Calculated properties

We ran r2SCAN+rVV10 on C3H4KN3OS3 [P-1] and found that its elastic constant (C45) is -3.6 GPa, its elastic constant (C46) is -0.1 GPa and its elastic constant (C56) is 1.2 GPa.
We ran r2SCAN meta-GGA on Co2Sn5 [C2/c] and found that its plasma frequency is 3.41 eV, its rms Fermi velocity is 4.19 ×10⁵ m/s, its resistivity times mean free path is 19.7 ×10⁻¹⁶ Ω m², its lowest plasma frequency is 3.09 eV, its highest plasma frequency is 3.96 eV and its resistivity times mean free path along best axis is 15.5 ×10⁻¹⁶ Ω m².